Simulation summary

We ran PBEsol on Ag substituting for Zn in Mg5Zn [P2/m] (1 in 4) and found that its substitution energy is -0.33 eV.
When ordered Sc0.8Al0.2N [I4/m] is calculated with PBEsol, the cell length a is 6.948 Å, the c-axis lattice parameter is 4.429 Å, the mass density is 4.301 g/cm3, the mean nearest-neighbour (NN) spacing is 2.155 Å and the average distance from Al to its 6 nearest neighbors is 2.157 Å.